Computed values

We ran Boltzmann equation in r²SCAN+U on CeVO4F (space group Pnma) (temperature: 300) and found that its mean lattice thermal conductivity in r2SCAN+U at 300 K is 1.67 W/(m K), its lattice thermal conductivity in its worst direction at 300 K by the Boltzmann equation in r2SCAN+U is 1.38 W/(m K), its ratio of the best direction's lattice thermal conductivity to the worst's at 300 K by the Boltzmann equation in r2SCAN+U is 1.33, its mean width of the phonons, as a share of their frequency, at 300 K by the Boltzmann equation in r2SCAN+U is 5.66 % and its share of the lattice thermal conductivity that is tunnelling between modes at 300 K by the Boltzmann equation in r2SCAN+U is 31.31 %.

We ran Boltzmann equation in r²SCAN+U on AlCrW2O8 (space group Cm, No. 8) (temperature: 300) (remark: without scattering by spins) and found that its mean lattice thermal conductivity in r2SCAN+U at 300 K is 18.02 W/(m K), its lattice thermal conductivity in its worst direction at 300 K by the Boltzmann equation in r2SCAN+U is 14.88 W/(m K) and its ratio of the best direction's lattice thermal conductivity to the worst's at 300 K by the Boltzmann equation in r2SCAN+U is 1.58.

When Fe2Ti2O7 (space group P-1, No. 2) (temperature: 300) is calculated with Boltzmann equation in r²SCAN+U (remark: without scattering by spins), the mean lattice thermal conductivity in r2SCAN+U at 300 K is 6.18 W/(m K), the lattice thermal conductivity in its worst direction at 300 K by the Boltzmann equation in r2SCAN+U is 5.55 W/(m K) and the ratio of the best direction's lattice thermal conductivity to the worst's at 300 K by the Boltzmann equation in r2SCAN+U is 1.30.

When karrooite (MgTi2O5) (space group Cmcm, No. 63) (temperature: 300) is calculated with Boltzmann equation in r²SCAN+U, the mean lattice thermal conductivity in r2SCAN+U at 300 K is 10.76 W/(m K), the lattice thermal conductivity in its worst direction at 300 K by the Boltzmann equation in r2SCAN+U is 10.08 W/(m K), the ratio of the best direction's lattice thermal conductivity to the worst's at 300 K by the Boltzmann equation in r2SCAN+U is 1.15, the mean width of the phonons, as a share of their frequency, at 300 K by the Boltzmann equation in r2SCAN+U is 2.59 % and the share of the lattice thermal conductivity that is tunnelling between modes at 300 K by the Boltzmann equation in r2SCAN+U is 6.29 %.

We ran Boltzmann equation in r²SCAN+U on Zn3In2Te6 (space group C2, No. 5) (temperature: 300) and found that its mean lattice thermal conductivity in r2SCAN+U at 300 K is 3.70 W/(m K), its lattice thermal conductivity in its worst direction at 300 K by the Boltzmann equation in r2SCAN+U is 3.56 W/(m K), its ratio of the best direction's lattice thermal conductivity to the worst's at 300 K by the Boltzmann equation in r2SCAN+U is 1.12, its mean width of the phonons, as a share of their frequency, at 300 K by the Boltzmann equation in r2SCAN+U is 1.18 % and its share of the lattice thermal conductivity that is tunnelling between modes at 300 K by the Boltzmann equation in r2SCAN+U is 1.76 %.

We ran Boltzmann equation in r²SCAN+U on Mn3Cr(PO4)4 (space group P-1, No. 2) (temperature: 300) (remark: without scattering by spins) and found that its mean lattice thermal conductivity in r2SCAN+U at 300 K is 4.37 W/(m K), its lattice thermal conductivity in its worst direction at 300 K by the Boltzmann equation in r2SCAN+U is 2.88 W/(m K) and its ratio of the best direction's lattice thermal conductivity to the worst's at 300 K by the Boltzmann equation in r2SCAN+U is 1.86.

When Cu3SiO5 (space group C2/m) (temperature: 300) is calculated with Boltzmann equation in r²SCAN+U (remark: without scattering by spins), the mean lattice thermal conductivity in r2SCAN+U at 300 K is 4.35 W/(m K), the lattice thermal conductivity in its worst direction at 300 K by the Boltzmann equation in r2SCAN+U is 2.57 W/(m K) and the ratio of the best direction's lattice thermal conductivity to the worst's at 300 K by the Boltzmann equation in r2SCAN+U is 2.76.

When CaLaMnNbO6 (space group P2_1, No. 4) (temperature: 300) is calculated with Boltzmann equation in r²SCAN+U (remark: without scattering by spins), the mean lattice thermal conductivity in r2SCAN+U at 300 K is 2.66 W/(m K), the lattice thermal conductivity in its worst direction at 300 K by the Boltzmann equation in r2SCAN+U is 2.54 W/(m K) and the ratio of the best direction's lattice thermal conductivity to the worst's at 300 K by the Boltzmann equation in r2SCAN+U is 1.12.